Calculations on orthorhombic InSbTe₃ (Pnma) with r2SCAN+D3(BJ) yield a me* of 0.30 m_0. Calculations on In3Ga5Se4S4 (Pm) with r2SCAN+D3(BJ) yield a me* of 0.21 m_0. Calculations on a 2D sheet of trigonal GaGeSbSe (P3m1) (thickness 1 layer) with HSE12 yield a me* of 0.17 m_0. Calculations on triclinic ReTe₂ (rhenium ditelluride) (P1̄) with rVV10 yield a me* of 0.99 m_0. With HISS+SOC, we obtain for YAgSnTe3 (P21/m) a me* of 0.26 m_0. Calculations on SrBiO2Cl (P21/m) with r2SCAN+D4 yield a me* of 0.84 m_0. Calculations on monoclinic Hg₄STe₆Zn₃ (Cm) with r²SCAN (remark: doubtful: the gap is so narrow that the bands may be inverted) yield a me* of 0.03 m_0. Calculations on a 2D sheet of monoclinic Br₆Mg₂V (C2/m) (2 layers thick) with rev-vdW-DF2 (remark: doubtful: differences from other cells or methods may come from unequal k-meshes, smearings or other settings) yield a me* of 1.83 m_0.